Calculated properties

1. CaCuSn3 [Cmmm], (010) surface, ending in 2 Sn over Cu: r²SCAN specific surface energy 0.82 J/m^2
2. ZrTi2N [Cmmm], (100) surface, ending in ZrTi2N over ZrTi2N: r²SCAN specific surface energy 1.97 J/m^2
3. orthorhombic BaF6Te [Fdd2], (100) surface, terminated by F over F and Ba: r²SCAN specific surface energy 0.32 J/m^2
4. orthorhombic Ho2S4Sr [Pnma], (100) surface, terminated by Sr over S: r²SCAN specific surface energy 0.67 J/m^2